## orthorhombic MoSb (space group Pnma, orthorhombic)
r2SCAN+rVV10 results
volume: 19.4 Å³ per atom

## NbFe2Rh3 (space group P4/mmm)
r²SCAN results
volume: 13.6 Å³ per atom

## CrFe4SiB2 (space group I4/mcm)
r²SCAN results
volume: 9.9 Å³ per atom

## cubic Mn2ZnAl (space group Fm-3m, cubic)
r²SCAN results
volume: 14.1 Å³ per atom